Simulation summary

crystal, symmetry, case, functional, remark, result
(1 0 0)-oriented cubic V₃SnC surface, Pm3̄m, -, r2SCAN, -, surface formation energy 1.8 J/m²
tetragonal K₂Na₃B₃, I4/mmm, without spin polarization, r2SCAN, -, atomic volume 30 Å³ per atom
HfVO4, I41/a, -, r2SCAN, -, maximum local moment m_max 0.74 Bohr magnetons; saturation magnetization 0.18 T; energy of the lowest non-ferromagnetic order relative to the ferromagnetic state 1 meV per magnetic atom
CuCd2O3, C2/c, -, r2SCAN+U, -, maximum local moment m_max 0.63 Bohr magnetons; saturation magnetization 0.00 T; energy of the lowest non-ferromagnetic order relative to the ferromagnetic state -7.4 meV per magnetic atom
triclinic NiMo₂O₇, P1̄, -, r2SCAN+U+rVV10, -, calculated density 5.09 g/cm³; ΔE vs. competing phases 26 meV per atom
tetragonal Ba₃Os₅O₁₅, P4/mbm, -, PBEsol, -, G-modulus 83 GPa; E 220 GPa
tetragonal Ni₂Pd₁₁Sn₃, P4/mmm, -, r2SCAN, the magnetic order is undecided, maximum local moment m_max 1.11 Bohr magnetons; saturation magnetization 0.15 T; Fermi-level spin polarization magnitude 44 %; energy of the lowest non-ferromagnetic order relative to the ferromagnetic state 0.1 meV per magnetic atom
(1 0 0)-oriented Ti3P-type Ta₃Si surface, -, -, r2SCAN, -, surface formation energy 2.9 J/m²
Sn2Sb2O5, Cmce, -, r2SCAN+rVV10, -, calculated density 5.68 g/cm³
Cu2MnGeO4, C222, -, r2SCAN+U, -, bulk modulus B 75 GPa
tetragonal La₃ZrN₄, I4₁/acd, -, r2SCAN, -, magnetization M 0.0 μ_B/atom
PdTe2, Pa-3, -, r2SCAN, -, G-modulus 24 GPa; E 65 GPa
monoclinic BaCuInF₇, C2/c, -, r2SCAN+U, the magnetic order is undecided, magnetization M 0.1 μ_B/atom
cubic Ta₂RuAu, Fm3̄m, -, r2SCAN, -, formation energy per atom 0.1 eV/atom
(1 0 0)-oriented orthorhombic LaGaTcO₅ surface, Pbam, -, r2SCAN, -, surface formation energy 1.2 J/m²
orthorhombic Li₇O₃, Pmmn, -, r2SCAN, -, magnetization M 0.0 μ_B/atom
MoNi3As3, Cm, -, r2SCAN+rVV10, -, magnetization M 0.0 μ_B/atom
orthorhombic LiMnP, Pnma, -, r2SCAN, -, bulk modulus B 57 GPa
Ta3CoB4, Amm2, -, r2SCAN, -, formation energy per atom -0.7 eV/atom
Y2ZrN2S2, P21/m, -, r2SCAN+rVV10, -, calculated E_g^dir 2.05 eV
monoclinic NiTiTe₄, P2₁/m, -, r2SCAN+rVV10, the magnetic order is undecided, magnetization M 0.0 μ_B/atom
orthorhombic Y₂MgZrSe₆, Fdd2, without spin polarization, r2SCAN+rVV10, -, formation energy per atom -1.8 eV/atom
GeAs2S5, P-1, -, r2SCAN+rVV10, -, magnetization M 0.0 μ_B/atom
cubic ordered BaSn₀.₅Ge₀.₅O₃, Fm3̄m, -, r2SCAN, -, formation energy per atom -2.4 eV/atom